{"compound": "Hg₄S₃Se", "space_group": "Cm, #8", "method": "DFT (PBEsol)", "lowest zone-centre optic mode frequency (negative when imaginary) [1/cm]": 20.94}
{"compound": "FrK₂F₃", "space_group": "P3̄m1, #164", "method": "DFT (r2SCAN)", "lowest zone-centre optic mode frequency (negative when imaginary) [1/cm]": 52.84, "one-third of the trace of the high-frequency dielectric tensor": 2.178, "static refractive index n(0) averaged over directions": 1.476, "refractive index difference ne − no": -0.031}